Na4ZrTe4 (#62) was studied in r²SCAN+rVV10, where its density equals 3.93 g/cm³, its energy relative to competing phases equals 71 meV atom⁻¹ and its cohesive energy equals 3.33 eV per atom.
SrY2Si3O10 (#123) was studied in DFT (r2SCAN), where its total magnetic moment per atom equals 0.0 Bohr magnetons per atom.
BaGe3 (#194) (compare: mixture) was studied in RPBE against the same mixture, where its energy above the competing-phase mixture (RPBE) equals 46 meV atom⁻¹.
CuMgGaTe3 (C2221) was studied in hybrid DFT (HSE06), where its V/N equals 30 Å³ per atom.
AcAu2 (#191) was studied in DFT (r2SCAN), where its total magnetic moment per atom equals 0.0 Bohr magnetons per atom.
Within DFT (r2SCAN), LiGaTeS (#24) is found to have a total magnetic moment per atom of 0.0 Bohr magnetons per atom.
Within r²SCAN+rVV10, PbMgO(TeO3) (#62) is found to have a formation enthalpy of -1.7 eV per atom.
Within r²SCAN+rVV10, GeSe (#36) is found to have a theoretical E_P at the smallest direct gap of 0.14 eV.